| formula | case | functional | remark | shortest Si–Cl bond length [Å] | d_max(Si–Cl) [Å] | closest Si–O contact distance to the surface [Å] | max. Si-O bond length (adsorbate-substrate) [Å] | z coordinate relative to the highest non-hydrogen atom of the slab without adsorbate [Å] |
|---|---|---|---|---|---|---|---|---|
| bare wurtzite ZnO(10-10) surface | Si atom (in Cl2Si; bonded to 2 Cl, and to 2 O of the surface) of the adsorbed product of the step SiCl3* → SiCl2* + Cl* (earlier: Si2Cl6 dissociates at its bond to SiCl3; SiCl3 = trichlorosilyl), adsorption density 0.75 nm⁻² | r²SCAN+rVV10 | the product may have lower forms | 2.06 | 2.09 | 1.58 | 1.63 | 1.2 |